{"compound": "adsorbate-free Ru(0001) against model SiOCH (methylated a-SiO₂, 2.8 Si-bound CH₃ and 1.4 OH per square nanometre)", "system": "initial uptake of bis(ethylcyclopentadienyl)ruthenium after the inhibitor aniline (100 Pa; a layer with a one-molecule gap in each cell wherever it stays), precursor partial pressure 10 Pa", "method": "transition-state theory on rev-vdW-DF2//r2SCAN+rVV10 (no better than guessing on published processes)", "remark": "this method missed its lab check on sticking probabilities; first steps on ideal surfaces, not a film's selectivity; one patch of a glass that a learned potential made; the slab may have a lower form; this approach missed its lab check on selectivity; uptake on Ru(0001) may be too high; uptake on SiOCH is rough", "log10[uptake rate on Ru(0001) / uptake rate on SiOCH] at 250 °C": 17.8, "log10[uptake rate on Ru(0001) / uptake rate on SiOCH] at 350 °C": 15.0}